Simulation summary

tetragonal (P42/nmc) ZrO2 with Sc on 3.12% of the cation sites and H on 1.56% of the anion sites, stress-free, one quasi-random Zr31ScO63H cell; r2SCAN meta-GGA (remark: the same calculation in r2SCAN+rVV10 missed its lab check); direction-averaged clamped-strain static permittivity: 54.9; smallest principal component of the clamped static dielectric tensor: 18.3; intermediate principal value of the clamped static dielectric tensor: 72.3; highest principal static k value at fixed strain: 74.0
clean Ir(111), reaction F* + SiMe3* → SiMe3F (ligand's removal by a reducing agent's fragment; following SiMe3F → SiMe3* + F*; the grafted Si is bonded to one Ir of the surface), lateral cell area of 1.02 nm²; RPBE//r2SCAN+rVV10 (remark: not checked against measurements; a higher saddle may lie on the way; other bonds change too); overall kinetic barrier for reaction and desorption (largest cumulative climb between any state and a later one): 0.66 eV
MoOF4* dissociation to MoF4* + O* on CH3/Mo(110) with 7.1 CH3 species/nm², lateral cell area: 1.12 nm²; rev-vdW-DF2 (remark: this method missed its lab check on clean surfaces' barriers; the layer rearranges into a higher form than its reference, and a lower one may exist; any barrier to entering the layer is left out); Ea,app (from the gas-phase reactant): -1.48 eV
N at the coincidence interface of Rh(111) with N-terminated WC-type TaN(0001), area per solute 1.00 nm², supercell with 16:13 surface cells, rotation angle 13.9°, in-plane strains in TaN of 1.5% and 1.5%; RPBE (remark: the same calculation in r2SCAN missed its lab check; an idealized interface, with no sites tried inside the TaN; the fracture surfaces are metastable); Rice-Wang ΔW_sep per solute, solute retained on the cleaved Rh surface (< 0 embrittling): -1.46 eV
non-crystalline Ga-Zn oxide of metal composition Ga:Zn = 2:1, Zn atom (bonded to 4 O; 2.51 Å from the defect) at interstitial H (charge -1; as a hydroxyl; nearest metals Ga at 2.4 Å, Zn at 2.5 Å, Zn at 2.6 Å, Zn at 2.6 Å and Ga at 2.7 Å); r2SCAN meta-GGA (remark: not checked against measurements; a learned potential made the glass; metals trap two of the electrons; includes a lasting rearrangement of the glass; without the cell's charged background, about 0.2 eV higher per unit of positive charge; with the core hole its sign may differ); ΔEB(Zn 1s, initial state) with respect to the pristine-film Zn average: 0.21 eV; initial-state ΔBE(Zn 1s) vs. the same atom without the defect: 0.25 eV
α-Al2O3 [R-3c], Si on Al's site next to interstitial O, charge 0, spin 1/2, about C1 symmetry, nucleus: Si with 6 O at 1.70 to 1.95 Å, part of the defect, 3.72 Å from the atom with the most spin; HSE06 hybrid DFT (remark: this charge is never the stable one); N↑ − N↓ in the atom's Voronoi cell: 0.004 electrons; s-projected spin magnetization within the atom's PAW sphere: 0.001 electrons; p-orbital spin population in the atom's PAW sphere: 0.002 electrons; d-orbital spin population in the atom's PAW sphere: 0.001 electrons
clean adatom-covered Si(111)-(2×2) surface, reaction PCl3(g) → PCl2* + Cl* (dissociative adsorption; PCl2 goes to the Si adatom and Cl to the Si rest atom) at an adatom and the nearest rest atom (bare Si and bare Si), lateral cell area of 1.54 nm²; transition-state theory on HSE06-D3(BJ)//r2SCAN+rVV10 (remark: r2SCAN+rVV10 missed its lab check on barriers); base-10 logarithm of the per-site rate (s⁻¹, per free site) of barrier crossing from the gas at 1 Torr and 400 °C: 3.8; base-10 logarithm of the per-site rate (s⁻¹, per free site) of barrier crossing from the gas at 1 Torr and 600 °C: 3.3; base-10 logarithm of the per-site rate (s⁻¹, per free site) of barrier crossing from the gas at 1 Torr and 800 °C: 2.9; base-10 logarithm of the per-site rate (s⁻¹, per free site) of barrier crossing from the gas at 1 Torr and 1000 °C: 2.7; base-10 logarithm of the rate constant (s⁻¹) at 400 °C, with the adsorbed state as the initial state: 9.5; base-10 logarithm of the rate constant (s⁻¹) at 600 °C, with the adsorbed state as the initial state: 10.0
gaseous AuCl(CNMe), name: chloro(methyl isocyanide)gold; binary-encounter-Bethe (BEB) theory on G0W0 levels//ωB97X-D3(BJ) (remark: not checked against measurements); peak value of the total electron ionisation cross-section Q_ion: 16.9 Å²; electron energy at which the ionization cross section peaks: 74 eV
amorphous multicomponent oxide with In, Ga and Zn cations in a mole ratio of 2:3:1, O atom (bonded to 2 In and 2 Ga at 1.88 to 2.39 Å), pristine structure from quench run 8; r2SCAN with semicore states (remark: such values missed their lab check; a learned potential made the glass); electric quadrupole coupling constant C_Q of the O-17 nucleus: 2.92 MHz
the reaction Ni(tmeda)Cl2* → NiCl2* + tmeda* on Ni/Si-terminated NiSi(111) precovered with 5.2 CH3 per nm², 1.54 nm² cell, tmeda: tetramethylethylenediamine; RPBE//rev-vdW-DF2 (remark: DFT didn't follow the whole path; may be bound too weakly, as this method favours another spin); Ea,app (from the gas-phase reactant): 2.17 eV
H scission step BH2OC(CH3)(CHC(CH3)(O))* → BHOC(CH3)(CHC(CH3)(O))* + H* on the (211) facet of Rh; harmonic transition-state theory on r2SCAN+rVV10//rev-vdW-DF2 (remark: the same calculation in rev-vdW-DF2 missed its lab check on barriers; a lower, chelated state may have been missed; the slab's lower magnetic state isn't used); log10(kf/s⁻¹) at 200 °C: 10.4; log10(kf/s⁻¹) at 300 °C: 10.9; log10(kf/s⁻¹) at 400 °C: 11.2
Si2N2O [Cmc21], C on N's site next to N on O's site, charge +1, spin 1/2, about C1 symmetry, nucleus: C with 1 N at 1.48 Å and 3 Si at 1.83 to 2.02 Å, part of the defect, 1.48 Å from the atom with the most spin; DD-PBE0 on HSE06 geometries; isotropic ¹³C hyperfine coupling constant: 6.10 MHz; axial component b of the carbon-13 hyperfine tensor (A∥ = a + 2b): 28.2 MHz; N↑ − N↓ in the atom's Voronoi cell: 0.277 electrons
amorphous SiOₓ with x = 1.75 (modelled as Si40O70), reaction Si-Si + HCl → Si-Cl + H-Si of one molecule with one Si-Si bond, at one 2.29 Å bond picked as typical, with the attacked Si bonded to 3 O and 1 Si, and the leaving Si to 3 O and 1 Si at angles of 108°, 109° and 111° to the bond, before the molecule comes; r2SCAN+rVV10 (remark: the glass is a bond-switching model); Bader charge on the attacked Si atom: 2.38 e; Bader charge of the leaving silicon: 2.56 e
m-WO3(001), clean before modification, with 5.5 O nm⁻² converted to 2 Br each, A = 1.08 nm² per surface cell; HSE06//r2SCAN+rVV10 (remark: a rebuilt layer, which a real surface needn't reach); valence-band maximum (VBM) of the upper half-slab on the absolute vacuum scale: -7.49 eV; E_LUMO − E_vac for the upper half of the slab: -6.09 eV
Mn-for-Si substitutional defect at the coincidence heterointerface between C54 TiSi2(001) and Ti-terminated TiN(111), one solute atom in 1.38 nm², cells matched 7:19 at the surfaces, in-plane twist 4.2°, TiN strains -3.1% and -3.6%, abc setting ordered shortest to longest; r2SCAN meta-GGA (remark: not checked against measurements; an idealized interface, with no sites tried inside the TiN; may depend strongly on the coverage; the host has moments that may be an artifact; the interface was relaxed in a higher electronic state; the solute relaxes over 1 Å off that site); impurity segregation energy at the most favourable site with respect to a substitutional lattice site in bulk TiSi2 (negative = exothermic): -1.28 eV
GaP (gallium phosphide), nearest-neighbor Vac_P–Zn_Ga pair, charge +2, atom: Zn with 3 P at 2.29 Å, part of the defect; r2SCAN ΔSCF (remark: such values missed their lab check, which had only other elements; one k-point can split like atoms by about 0.3 eV); Zn 2p core-level shift with respect to Zn_Ga in the -1 charge state: 1.45 eV; initial-state contribution to the Zn 2p core-level shift relative to substitutional Zn on the Ga site in charge state -1: 1.28 eV; final-state component of the Zn 2p CLS (vs. Zn_Ga with q = -1): 0.17 eV
vapor-phase ligand metathesis of MoH(O)2F with SiH4 giving MoH2(O)2 and SiH3F; PW6B95-D3(BJ)//ωB97X-D3(BJ) (remark: not checked against measurements); heat of reaction ΔH at 298 K: 28.7 kJ mol⁻¹
ZrSi2(021) slab with one In atom substituted at the Zr site 4.3 Å below its Si-terminated surface, axes c < a < b; rev-vdW-DF2 (remark: this method missed its lab check on pure metals); In-on-Zr defect formation energy E_f (chemical potentials: gas-phase InH3 − 3/2 H2 for In, elemental solid for Zr): 2.89 eV
β-gallium(III) oxide [C2/m, no. 12], point defect Sb_Ga, on Ga bonded to 6 O at 2.00 Å on average, magnetization 1 μB per cell at charge +1 and 0 μB per cell at charge 0; r2SCAN meta-GGA (remark: one charge is never the lowest (negative U); the host also self-traps holes; from an extrapolated curve; such barriers missed their lab check, and real ones can be far lower); Marcus barrier for valence-band hole capture by the 0 charge state: 0.60 eV
Nb2N (diniobium nitride) [P-31m, no. 162], point defect Cl_i, ground-state site, kick-out geometry with Cl on the N site, Cl neighbors: 6 Nb and 1 N, matrix N shifted off-lattice, Cl source: HCl, by-product: H2; r2SCAN meta-GGA (remark: not checked against measurements; the lowest interstitial has a host atom off its site, which may take a high barrier to reach; in the undisturbed crystal it would dissolve less, bind to vacancies more strongly and perhaps move faster); solution energy without ZPE correction: 4.65 eV; zero-point-corrected energy of solution ΔE_sol: 4.67 eV
Al(CH3CH(CH2)CH3)3I adsorbed on Al/Cu-terminated θ-CuAl2(101); rev-vdW-DF2; shortest interfacial I–Al bond, adsorbate I to surface Al: 2.72 angstrom; shortest interfacial I–Cu bond, adsorbate I to surface Cu: 2.80 angstrom; longest Al-C bond length in the adsorbate: 2.02 angstrom; longest C-C bond length in the adsorbate: 1.54 angstrom; aluminum–iodine bond length in the adsorbate: 2.98 angstrom
reactant complex (RC) of the protolysis Al(C2H5)2(CH3O)(g) + CH3OH(g) → Al(C2H5)(CH3O)2(g) + C2H6(g), spin multiplicity 1; PW6B95-D3(BJ)//ωB97X-D3(BJ) (remark: not checked against measurements); ΔH_298 with respect to the isolated reactants: -81.1 kJ mol⁻¹
the intermediate in the aqueous cleavage of the Y-O bond of Y(OH)2(H2O)-OSi(OH)3 (a cluster model of a silicate of Y) by H2O2 (keeping its O-O bond), 3 further explicit waters, etchant at 1 mol/L, a path on which the metal first binds the new group; at this point: with the bond whole and a new group other than water on the metal; ωB97M-V/SMD//B3LYP-D4; Wiberg bond index (WBI) for the Y-O bond to the departing group: 0.46; IAO partial charge of the central Y: 1.41 e; IAO partial charge of the leaving oxygen atom: -1.01 e
aminated m-HfO2(001) carrying 3.8 μ2-NH2 and 3.8 μ2-OH per nm², band of the O-H stretch of hydrogen-bonded OH bonded to two Hf (the higher in wavenumber of 2 such; one mode per cell) at the reacting site after the step N-H* + HfCl4 → N-HfCl3* + HCl, A_cell = 1.1 nm²; r2SCAN+rVV10 (remark: the product may have lower forms); mean bond length ⟨r⟩ of the stretching bonds: 1.003 angstrom; Cartesian spring constant between the bonded atoms along the internuclear axis: 30.8 eV/Å²; d(H···O): 1.66 angstrom
amorphous multicomponent oxide with In, Ga and Zn cations in a mole ratio of 2:1:2, O atom (neighbours Zn at 1.95 Å (which has 5 O), Ga at 1.95 Å (5 O), In at 2.06 Å (6 O); 2.4 Å from the defect) at interstitial H (charge -1; as H on metal; nearest metals Ga at 1.7 Å, In at 1.8 Å, Zn at 3.0 Å, In at 3.0 Å and Zn at 3.1 Å); r2SCAN meta-GGA (remark: not checked against measurements; a learned potential made the glass; usually not the lowest form at this charge; includes a lasting rearrangement of the glass; without the cell's charged background, about 0.2 eV higher per unit of positive charge; with the core hole its sign may differ); ΔEB(O 1s, initial state) with respect to the pristine-film O average: -0.70 eV; initial-state ΔBE(O 1s) vs. the same atom without the defect: -0.45 eV
solid Nd(iPr-guan)3, molecular crystal, space group C2/c, 4 formula units per primitive cell; rev-vdW-DF2; density: 1.281 g/cc; unique-axis cell parameter: 12.644 angstrom
α-cristobalite SiO2(101) with 4.9 single silanols per nm², band of the antisymmetric deformation of CH3 bonded to C (8 modes per cell) at the reacting site after the step O-SiMe3* + [AlMe2(OiPr)]2 → O-Al2Me3(OiPr)2* + SiMe4 (earlier: SiMe3(NMe2) binds at O-H and loses NMe2 as HNMe2), 1.6 nm² cell; rev-vdW-DF2 (remark: not checked against measurements; the product may have lower forms); IR band intensity per simulation cell (electric field along the surface normal): 11 km/mol
amorphous ZrO2 on amorphous Al2O3, Al atom (bonded to 5 O at 1.81 to 2.05 Å; 1.8 Å from the defect's centre; 1.7 Å into the amorphous Al2O3 from the interface) at an O vacancy (charge +1; spin moment 1 μB; 0.1 Å into the amorphous Al2O3 from the interface) in a stack; HSE06 hybrid DFT (remark: one small model of the interface; atoms move off their sites; the defect has rebonded away from its first site); ground-state Al partial charge from intrinsic atomic orbitals: 1.27 e
wurtzite GaN [P63mc], Pd on Ga's site, charge 0, spin 3/2, about C3v symmetry, nucleus: N with 3 Ga at 1.93 to 1.94 Å and 1 Pd at 2.09 Å, 2.09 Å from the atom with the most spin, mean of 4 alike; HSE06 hybrid DFT; ¹⁴N principal hyperfine coupling constant (smallest in magnitude): 7.00 MHz; intermediate-magnitude principal value of the ¹⁴N hyperfine tensor: 7.31 MHz; largest-magnitude principal component of the nitrogen-14 hyperfine interaction: 19.9 MHz; core polarisation term of the ¹⁴N isotropic HFCC: -5.46 MHz
bixbyite indium(III) oxide, point defect Rh_In, on In bonded to 6 O at 2.18 Å on average, magnetization 2 μB per cell at charge +2 and 1 μB per cell at charge +1; HISS (remark: such values missed their lab check); Eem for electron capture at q = +2 (vertical, if radiative): 1.94 eV
wurtzite GaN containing 8.33 at.% indium relative to total cations, +2% biaxially strained (0001) film, disorder represented by a single Ga44In4N48 SQS, concerted polarization flip through the flat-layered hexagonal structure; r2SCAN+rVV10 (remark: this method missed its lab check; real films switch at far lower fields); forward-switching intrinsic Ec, from the steepest gradient of the energy–polarization path: 37.5 MV/cm; backward intrinsic coercive field (maximum-slope estimate from the switching path): 37.5 MV/cm
TaP (tantalum phosphide) [I41md, no. 109], free-standing (100) nanofilm (thickness 1.83 nm), 11-layer slab; PBEsol on rescaled r2SCAN geometries (remark: functionals differ widely on its moments); max. site magnetic moment: 0.00 μB